DFT results

* V_O–F complex near the Ge(001)/Al<sub>2</sub>O<sub>3</sub> interface, 0.4 Å into the amorphous Al2O3 from interface 1, the upper (001) face of Ge against Al2O3: r²SCAN (remark: one site in one model; includes a wider rearrangement of the stack; not checked against measurements) energy change on passivation, with atoms exchanged with F<sub>2</sub> molecules and the Fermi level at the centre of the germanium band gap (negative if energy is released) -3.80 eV, energy of passivation by HF with elimination of 1/2 H<sub>2</sub> (E<sub>F</sub> midway between the Ge VBM and CBM, negative if exothermic) -0.99 eV
* zincblende Al<sub>0.75</sub>Sc<sub>0.25</sub>N with 4.17% of the cations replaced by Si and 4.17% of the anions by C, stress-free, one quasi-random Al34Sc12Si2C2N46 cell: HSE06 on r2SCAN+rVV10 geometries (remark: not checked against measurements) relative energy with respect to the wurtzite phase 98.9 meV per formula unit